Computed values

When LiTl(CN)4 [P-43m] is calculated with r2SCAN, the electron band mass is 3.09 m₀.

When SrZn2O3 [Cmc21] is calculated with HSE06 with spin-orbit coupling where it matters, over all directions, the electron band mass is 0.34 m₀.

We ran r2SCAN on B4C [Cm] and found that its electron band mass is 0.68 m₀.

When InAlSb2 [P-4m2] is calculated with HSE06 with spin-orbit coupling where it matters, over all directions, the electron band mass is 0.11 m₀.